## β-gallium sesquioxide, hafnium-lithium pair (HfGa–LiGa), ground-state structure at each charge state q
HSEsol results
remark: the supercell may bias an open shell's anisotropy; not checked against measurements
change in formation energy per unit tensile biaxial strain in the (001) plane for charge state +1 with the Fermi level at the valence band maximum: -195 meV/%
∂E_form/∂ε for [100] uniaxial loading with free lateral relaxation, tensile strain positive, charge +1, Fermi energy at the VBM: -65 meV/%

## α-AlF3(01-12) at its sixfold site, ligand transfer F* + TiCl4 → Cl* + TiFCl3, which hands Cl to a top Al atom (originally bonded to 6 F; already with 1 Cl in place of as many F), 1.92 nm² cell
RPBE//r2SCAN+rVV10 results
remark: not checked against measurements
adsorption energy before reaction (negative if bound): 0.06 eV

## amorphous Ga-Zn mixed oxide with a molar Ga-to-Zn ratio of 1:1, O atom (bonded to 2 Ga and 2 Zn; 2.85 Å from the defect) at an O vacancy holding one H (charge +1; as H on metal; the missing O was bonded to 1 Ga and 2 Zn; nearest metals Ga at 1.7 Å, Zn at 2.0 Å, Zn at 2.2 Å, Zn at 2.9 Å and Zn at 3.8 Å)
LAK on r2SCAN geometries results
remark: such values missed their lab check; a learned potential made the glass
¹⁷O C_Q: 3.17 MHz

## SiN(CH3)2 surface species on NiSi(010) with Ni and Si in the outermost layer (axis lengths b < a < c)
rev-vdW-DF2 results
remark: this method missed its lab check
E_f (vs. CH4(g), NH3(g), SiH4(g), H2(g)): 0.10 eV

## single W adatom on the Cu_0.75Cr_0.25 top layer of Cu(111)
GGA-PBEsol results
remark: the same calculation in r2SCAN+rVV10 missed its lab check on metal adatoms; functionals disagree on its spin; the added element's arrangement is assumed
ΔE_ads from the free atom (negative = exothermic): -5.792 eV

## scandium trialuminide (space group Pm-3m, cubic), L1_2 structure, at 2 GPa hydrostatic tension, shear on (111) along [11-2], other stresses relaxed, stress and strain measured from the hydrostatically stretched state
r2SCAN meta-GGA results
effective elastic constant of the slowest sound wave at shear strain γ = 17.5%: 11.4 GPa

## Mo(C6H6)2 adsorbed on bare RuO2(110), coverage 0.85 per nm², intact
rev-vdW-DF2 results
remark: partly dissociated, with a bond stretched by over 18%; at best metastable, as a reacted form is lower in r2SCAN+rVV10
closest bonding distance of adsorbate Mo to surface Ru: 2.46 Å

## thermal ALD of Mo on Mo(111) from Mo(CH2CHCH2)Cp(CO)2, then N2H4, doses: 10 Pa for 2 s then 100 Pa for 10 s, with 5 s purges
a mean-field microkinetic model on r2SCAN+rVV10//rev-vdW-DF2 (worse than guessing on published processes) results
remark: this model missed its lab check; the precursor already loosens a ligand as it lands; the model has no sink for the precursor's carbon, so any that stays limits growth; saturation is unsure, as dense layers rebuild the surface; no growth of Mo, with solid C favoured; that may be false, as this functional puts deposition too far uphill
net Mo atom uptake per ALD cycle at 200 °C: 0.00 atoms/nm²

## non-crystalline La2Si2O7, one Ne atom, at one cell's bottleneck, in a ring of 3 La, 2 Si and 5 O atoms, centred 1.39 Å from the nearest atom of the undisturbed glass, closest contact Ne to O 2.40 Å
r2SCAN+rVV10 results
remark: a learned potential made the glass; bonds of the glass change; the energy may include a settling of the glass; the top is approximate, as no saddle converged
site-to-site jump distance across the barrier: 5.2 Å
Δr_max of the glass atoms (initial to final state of the jump): 0.4 Å
activation energy for that single hop out of the shallower well (coarser computational settings): 0.88 eV
hopping barrier for that one jump from its deeper minimum, using coarser settings: 1.48 eV

## molybdenum mononitride (space group Pnma, orthorhombic), carbon trapped by the nitrogen vacancy, C coordinated by 6 Mo
r2SCAN meta-GGA results
shortest C-Mo interatomic distance: 2.13 Å
C–vacancy distance (vacancy on the nearest ideal N site): 0.03 Å

## gaseous ClF4, name: chlorine tetrafluoride
G0W0@ωB97X-D3(BJ)//ωB97X-D3(BJ) results
remark: not checked against measurements
binding energy of the occupied level numbered 7 from the HOMO, degenerate sets counted once: 16.6 eV
binding energy of the occupied level numbered 8 from the HOMO, degenerate sets counted once: 17.1 eV
binding energy of the occupied level numbered 9 from the HOMO, degenerate sets counted once: 17.8 eV
binding energy of the occupied level numbered 10 from the HOMO, degenerate sets counted once: 19.0 eV
binding energy of the occupied level numbered 11 from the HOMO, degenerate sets counted once: 19.9 eV
binding energy of the occupied level numbered 12 from the HOMO, degenerate sets counted once: 20.8 eV

## single Cd atom on freestanding monolayer 1H-WS2 with one W and three adjacent S atoms removed from the upper face, as-landed position, atom supplied from below
r2SCAN+rVV10 results
Bader partial charge of cadmium: 0.54 e
site-projected moment of Cd (Hirshfeld scheme): 0.00 μ_B
total magnetic moment: 0.0 μ_B
nearest-neighbour Cd–S distance: 2.60 Å
nearest-neighbour Cd–W distance: 2.85 Å